r²SCAN+rVV10 predicts that Ag (111) (Fm-3m) deposited on SnSb2Te4 (0001) (R-3m) has a shortest distance across of 2.77 Å and an interface dipole of 0.196 eV.